First-principles data

SevenNet-l3i5 (machine-learned potential) gives a neutral missing nitrogen atom (site 1 of 7) in monoclinic Zr$_{4}$Mo$_{4}$CN$_{7}$ (space group Pm, monoclinic) (32-site supercell, all Δμ = 0 relative to the elemental phases) a formation energy of 2.39 eV.
N12 predicts that a neutral Zr vacancy in Zr2PtGa3 (space group P63/mmc) (36-atom cell, from the pure elements) (remark: doubtful: it includes the strain energy of another functional's geometry) has a formation energy of 2.79 eV.
LDA gives a neutral calcium-on-magnesium antisite defect (14-fold site) in monoclinic CaMg$_{8}$Al$_{4}$ (space group C2/m, monoclinic) (26-site supercell, all Δμ = 0 relative to the elemental phases) (remark: doubtful: it includes the strain energy of another functional's geometry) a formation energy of -0.28 eV.
r2SCAN predicts that a neutral Ga-on-Au antisite (10-fold site) in Au7GaSn2Sb2 (space group I4/mmm) (24-atom cell, from the pure elements) (remark: doubtful) has a formation energy of -0.05 eV.
LAK gives a neutral tin-on-zinc antisite defect in orthorhombic SnZnSe$_{2}$ (space group Pmmn, orthorhombic) (32-site supercell, all Δμ = 0 relative to the elemental phases) (remark: doubtful: it includes the strain energy of another functional's geometry) a formation energy of 1.92 eV.
PBEsol predicts that a neutral rhodium-on-titanium antisite defect (next to 8 Ti) in cubic Ti$_{5}$Rh$_{3}$ (space group Im-3m, cubic) (Rh-rich limit, 32-atom supercell) has a formation energy of -2.22 eV.
WC gives a neutral missing lead atom (4-fold site) in orthorhombic Pb$_{4}$F$_{7}$I (space group Cmcm, orthorhombic) (24-site supercell, all Δμ = 0 relative to the elemental phases) (remark: doubtful: it includes the strain energy of another functional's geometry) a formation energy of 5.03 eV.
LDA predicts that a neutral selenium-on-sulfur antisite defect in hexagonal MoVS$_{2}$Se$_{2}$ (space group P-6m2, hexagonal) (24-site supercell, all Δμ = 0 relative to the elemental phases) (remark: doubtful: it includes the strain energy of another functional's geometry) has a formation energy of 0.34 eV.
PBEsol predicts that a neutral aluminum-on-gallium antisite defect in trigonal Sc$_{3}$GaAl$_{2}$N$_{6}$ (space group P-3m1, trigonal) (48-site supercell, all Δμ = 0 relative to the elemental phases) has a formation energy of -2.28 eV.
MACE-MPA-0 (machine-learned potential) gives a neutral missing oxygen atom (5-fold site) in tetragonal Ca$_{6}$RuO$_{8}$ (space group I4/mmm, tetragonal) (30-site supercell, all Δμ = 0 relative to the elemental phases) a formation energy of 4.85 eV.
r2SCAN+SOC predicts that a neutral missing copper atom (next to 4 Cu, 4 Mo and 4 Pt) in tetragonal Mo$_{3}$Pt$_{2}$Cu$_{3}$ (space group P-4m2, tetragonal) (32-site supercell, all Δμ = 0 relative to the elemental phases) has a formation energy of 1.27 eV.
PBEsol predicts that a neutral native phosphorus interstitial in orthorhombic In$_{7}$N$_{2}$PAs$_{4}$ (space group Imm2, orthorhombic) (28-site supercell, all Δμ = 0 relative to the elemental phases) has a formation energy of 0.61 eV.